[r2SCAN+rVV10//rev-vdW-DF2] the reaction CH3OH* → CH3O* + H* on Rh(211) precovered with 5.6 Cl per nm², 1.07 nm² cell (remark: not checked against measurements; the slab's lower magnetic state isn't used): reaction energy for separately adsorbed reactants and products = 0.34 eV